DFT results

gaseous MnCp(C2Me2)(CO)⁺, doublet, cation of: (2-butyne)(carbonyl)(cyclopentadienyl)manganese by ωB97X-D3(BJ) (remark: a ground state's spin is unsure) → Hirshfeld spin population on the 2-butyne ligand -0.04, unpaired spin population on the carbon monoxide ligand from Hirshfeld analysis -0.02